a free-standing (111) film of 5 cation layers cut from monoclinic (P21/c) HfO2, with 4 H2O taken up on each face per 49 Å² cell | LDA on r2SCAN+rVV10 geometries (remark: not checked against measurements; sensitive to the arrangement of H) | magnitude of the difference between its faces' vacuum levels: 0.00 eV